Formula & Symmetry & Case & Functional & Result \\
\hline
TiVO3 & R3c & - & r2SCAN+U & spontaneous polarization 115 μC cm⁻²; switching energy barrier ΔE (upper limit) 279 meV atom⁻¹; upper limit on the depth of the polar energy well 279 meV atom⁻¹; upper bound on the theoretical polarization switching field 61.2 MV/cm; total-energy difference E(nonpolar reference) − E(polar) 279 meV atom⁻¹ \\
In5S5Br & Pmn21 & electrons & r2SCAN with spin–orbit coupling & Seebeck coefficient at 600 K and a carrier concentration of 1e+18 cm⁻³ -605 μV K⁻¹; Seebeck coefficient at 600 K and a carrier concentration of 1e+19 cm⁻³ -407 μV K⁻¹; Seebeck coefficient at 600 K and a carrier concentration of 1e+20 cm⁻³ -212 μV K⁻¹; Seebeck coefficient at 600 K and a carrier concentration of 1e+21 cm⁻³ -53 μV K⁻¹ \\